{"compound": "cubic MnPd2Ge", "space_group": "Fm-3m, No. 225", "system": "in the MnCo2Ge lattice", "method": "DFT (PBEsol)", "density of states within about 0.2 eV of the Fermi level [states/eV per atom]": 0.541, "mean Fermi velocity [10⁵ m/s]": 4.870, "spin polarisation near the Fermi level [%]": -34.00, "largest spin moment on one atom [μB]": 3.245}